First-principles data

Calculations on ordered Cd0.25Mg0.75O in P3m1 (applied [0001]–[11-20] shear of +1.8%) with MACE-MPA-0 (machine-learned potential) yield an energy relative to the unstrained structure of 0.430 meV/atom and a τ of 0.577 GPa.
With TPSS, we obtain for Pb2SnTiO6 in Pmm2 an electron effective mass m* of 0.76 m_e.
Calculations on PtNiGeSi in P21/m (+3% uniaxial strain along [010]) with DFT-PBEsol yield a DOS near E_F (about ±0.2 eV) of 0.363 states/eV per atom, an energy relative to the unstrained structure of 4.459 meV/atom and a uniaxial stress (+ tensile, − compressive) of 3.411 GPa.
With PBE+D3(BJ), we obtain for SnPbPSb in R3m an average volume per atom of 35.9 Å^3/atom.